{"compound": "AsTeSe₃", "space_group": "P2₁/m", "method": "r2SCAN+rVV10", "remark": "has imaginary modes", "maximum imaginary frequency in the phonon spectrum (given as negative) [cm^-1]": -28, "upper limit of the phonon spectrum [cm^-1]": 243}
{"compound": "Nb2Co2AlBi", "space_group": "I-42d", "method": "r²SCAN", "upper limit of the phonon spectrum [cm^-1]": 358, "mean phonon frequency [cm^-1]": 210, "θ_D (from mean phonon frequency) [K]": 403, "largest phonon DOS gap [cm^-1]": 0, "vibrational energy at 0 K [meV/atom]": 39.0, "specific isochoric heat capacity c_v at T = 298 K [J/g·K]": 0.252}
{"compound": "AgCuIn₂Te₂Se₂", "space_group": "C2", "method": "HSE06 + spin-orbit coupling", "S_undoped(600 K) [μV K⁻¹]": -391, "S_undoped(900 K) [μV K⁻¹]": -266}
{"compound": "AgCu(BF₄)₂", "space_group": "P3̄m1", "method": "r²SCAN", "remark": "has imaginary modes", "electronic part of the relative permittivity (ε_el)": 2.07, "refractive index": 1.44, "birefringence Δn": 0.002, "normal-incidence reflectivity from ε_∞": 0.032, "electronic polarizability α_e [Å³ per formula unit]": 9.93, "highest polar LO phonon frequency [cm^-1]": 1156}